First-principles data

With the study of doping limits (r2SCAN, against HSE06's band edges), we obtain for YAl7N8 (Cm, No. 8) an n-type doping limit (E_CBM − EF) of -0.07 eV and a p-type doping limit above the VBM of 0.69 eV.
Calculations on CuHg2AlS4 (I-4, No. 82) with the study of doping limits (r2SCAN, against HSE06's band edges) yield an n-type doping limit (E_CBM − EF) of 0.11 eV, a p-type doping limit above the VBM of 0.33 eV and a doping limit (lesser of n-type and p-type) of 0.11 eV.
With the study of doping limits (r2SCAN+rVV10, against HSE06's band edges), we obtain for Cu2InAlSe4 (I-4, No. 82) an n-type doping limit (E_CBM − EF) of 0.47 eV, a p-type doping limit above the VBM of -0.16 eV and a doping limit (lesser of n-type and p-type) of -0.16 eV.
With the study of doping limits (r2SCAN+rVV10, against HSE06's band edges), we obtain for NdSmTe3 (Pnma) an n-type doping limit (E_CBM − EF) of -1.34 eV, a p-type doping limit above the VBM of -0.50 eV and a higher of the two doping limits, each measured into the gap from its band edge of -0.50 eV.
Calculations on AgCd2GaSe4 (Cm, No. 8) with the study of doping limits (r2SCAN+rVV10, against HSE06's band edges) yield an n-type doping limit (E_CBM − EF) of 0.13 eV and a p-type doping limit above the VBM of 0.20 eV.
Calculations on LaBN2 (P-1, No. 2) with the study of doping limits (r2SCAN+rVV10, against HSE06's band edges) yield an n-type doping limit (E_CBM − EF) of -0.40 eV and a p-type doping limit above the VBM of 0.88 eV.
With the study of doping limits (r2SCAN+rVV10, against HSE06's band edges), we obtain for ordered Mg0.2Cd0.8Se (I-4, No. 82) an n-type doping limit (E_CBM − EF) of -0.67 eV, a p-type doping limit above the VBM of 0.05 eV and a higher of the two doping limits, each measured into the gap from its band edge of 0.05 eV.
Calculations on ordered Ga0.75Al0.25P (I-42m, No. 121) with the study of doping limits (r2SCAN, against HSE06's band edges) yield an n-type doping limit (E_CBM − EF) of -0.321 eV and a p-type doping limit above the VBM of -0.39 eV.
With the study of doping limits (r2SCAN, against HSE06's band edges), we obtain for MgAs2 (I4122) an n-type doping limit (E_CBM − EF) of -0.28 eV, a p-type doping limit above the VBM of 0.13 eV and a doping limit (lesser of n-type and p-type) of -0.28 eV.
With the study of doping limits (r2SCAN, against HSE06's band edges), we obtain for TiSn2O6 (P42/mnm) an n-type doping limit (E_CBM − EF) of -0.54 eV and a p-type doping limit above the VBM of 1.03 eV.
Calculations on zinc blende ZnTe with the study of doping limits (r2SCAN+rVV10, against HSE06's band edges) yield an n-type doping limit (E_CBM − EF) of 0.52 eV and a p-type doping limit above the VBM of -0.62 eV.
Calculations on BeSnSb2 (I-42d, No. 122) with the study of doping limits (r2SCAN, against HSE06's band edges) yield an n-type doping limit (E_CBM − EF) of -0.18 eV and a p-type doping limit above the VBM of -0.33 eV.
With the study of doping limits (r2SCAN, against HSE06's band edges), we obtain for zircon-type NbBO4 an n-type doping limit (E_CBM − EF) of -0.74 eV and a p-type doping limit above the VBM of 1.00 eV.
Calculations on Lu4Al2O9 (P21/c) with the study of doping limits (r2SCAN, against HSE06's band edges) yield an n-type doping limit (E_CBM − EF) of 0.47 eV.
With the study of doping limits (r2SCAN, against HSE06's band edges), we obtain for KZn2(BO3)Cl2 (R32, No. 155) an n-type doping limit (E_CBM − EF) of 1.01 eV.
With the study of doping limits (r2SCAN+rVV10, against HSE06's band edges), we obtain for LiSi2N3 (Cmc2_1, No. 36) an n-type doping limit (E_CBM − EF) of 1.71 eV and a p-type doping limit above the VBM of 0.78 eV.
With the study of doping limits (r2SCAN, against HSE06's band edges), we obtain for AlTaO4 (aluminum tantalate) (Cmmm, No. 65) an n-type doping limit (E_CBM − EF) of -0.32 eV, a p-type doping limit above the VBM of 1.72 eV and a doping limit (lesser of n-type and p-type) of -0.32 eV.
With the study of doping limits (r2SCAN, against HSE06's band edges), we obtain for SrMgO2 (Pnma, No. 62) an n-type doping limit (E_CBM − EF) of -0.14 eV and a p-type doping limit above the VBM of 0.27 eV.
Calculations on β-CsBiS2 with the study of doping limits (r2SCAN+rVV10, against HSE06's band edges) yield an n-type doping limit (E_CBM − EF) of 0.49 eV.
Calculations on Cu2MgSiSe3S (Cm, No. 8) with the study of doping limits (r2SCAN, against HSE06's band edges) yield an n-type doping limit (E_CBM − EF) of 1.27 eV and a p-type doping limit above the VBM of 0.13 eV.
Calculations on Ag2HgGeSe4 (Pmn2_1, No. 31) with the study of doping limits (r2SCAN+rVV10, against HSE06's band edges) yield an n-type doping limit (E_CBM − EF) of -0.068 eV.
With the study of doping limits (r2SCAN, against HSE06's band edges), we obtain for chalcopyrite silver indium sulfide (I-42d, No. 122) an n-type doping limit (E_CBM − EF) of -0.18 eV, a p-type doping limit above the VBM of 0.08 eV and a higher of the two doping limits, each measured into the gap from its band edge of 0.08 eV.
With the study of doping limits (r2SCAN, against HSE06's band edges), we obtain for La5AlSi2O13 (Pm, No. 6) an n-type doping limit (E_CBM − EF) of 1.43 eV and a p-type doping limit above the VBM of 2.33 eV.
Calculations on Ca2CdAs2 (Cmc2_1, No. 36) with the study of doping limits (r2SCAN, against HSE06's band edges) yield an n-type doping limit (E_CBM − EF) of 0.116 eV and a p-type doping limit above the VBM of 0.07 eV.
Calculations on AgAlSnTe4 (I-4, No. 82) with the study of doping limits (r2SCAN, against HSE06's band edges) yield an n-type doping limit (E_CBM − EF) of 0.28 eV, a p-type doping limit above the VBM of 0.38 eV and a higher of the two doping limits, each measured into the gap from its band edge of 0.38 eV.
With the study of doping limits (r2SCAN, against HSE06's band edges), we obtain for HgBeS2 (I-42d, No. 122) an n-type doping limit (E_CBM − EF) of 0.496 eV and a p-type doping limit above the VBM of 0.06 eV.
Calculations on PdPS (palladium phosphide sulfide) (Pbcn, No. 60) with the study of doping limits (r2SCAN+rVV10, against HSE06's band edges) yield an n-type doping limit (E_CBM − EF) of -0.48 eV and a p-type doping limit above the VBM of -0.16 eV.
Calculations on rock salt barium telluride with the study of doping limits (r2SCAN+rVV10, against HSE06's band edges) yield an n-type doping limit (E_CBM − EF) of -1.39 eV and a p-type doping limit above the VBM of -0.41 eV.
With the study of doping limits (r2SCAN, against HSE06's band edges), we obtain for chalcopyrite silver aluminum sulfide an n-type doping limit (E_CBM − EF) of 1.14 eV and a p-type doping limit above the VBM of -0.04 eV.
Calculations on YBiTe3 (R3m) with the study of doping limits (r2SCAN+rVV10, against HSE06's band edges) yield an n-type doping limit (E_CBM − EF) of 0.42 eV and a p-type doping limit above the VBM of -0.01 eV.
With the study of doping limits (r2SCAN, against HSE06's band edges), we obtain for Bi4B6O15 (C2/c, No. 15) an n-type doping limit (E_CBM − EF) of 1.48 eV.
With the study of doping limits (r2SCAN+rVV10, against HSE06's band edges), we obtain for Tl2ZrS3 (P2_1/m, No. 11) an n-type doping limit (E_CBM − EF) of -0.09 eV and a p-type doping limit above the VBM of -0.42 eV.